| Crystal | Functional | Result |
|---|---|---|
| ATO-type SiO2 with 12 CF2 bridges | The DFT code (rVV10) | bulk modulus K 41.5 GPa; ε(0) 4.14; H₂O binding energy 30.2 kJ mol⁻¹ |
| zinc zeolitic imidazolate framework with fluorine in the 2,4,5-positions | PBE-D4 | bulk modulus K 5.95 GPa; ε(0) 1.97; theoretical density 1.27 g/cm^3 |
| TON-type SiGeO4 with 6 NH bridges | The DFT code (rVV10) | bulk modulus K 30.8 GPa; ε(0) 4.65; theoretical density 2.55 g/cm^3 |
| laumontite-type SiO₂ incorporating 4 CH₂ bridging units | The DFT code (rVV10) | bulk modulus K 29.0 GPa; ε(0) 3.45; theoretical density 1.70 g/cm^3 |
| ZIF built from Be nodes and linkers having Cl in position 2 and H in positions 4 and 5 | PBE-D4 | bulk modulus K 14.7 GPa; refractive index 1.423; ε(0) 2.21 |
| TON-type SiO2 with 1 NH bridges | PBE-D3 | bulk modulus K 22.9 GPa; refractive index 1.457; ε(0) 3.68 |
| ZIF built from Mg nodes and 2-CH₃ linkers containing H in positions 4 and 5 | The DFT code (rVV10) | bulk modulus K 5.09 GPa; ε(0) 1.99; theoretical density 0.700 g/cm^3 |
| ZIF built from Be nodes and linkers having F in position 2 and H in positions 4 and 5 | The DFT code (rVV10) | bulk modulus K 9.58 GPa; ε(0) 2.09; theoretical density 0.964 g/cm^3 |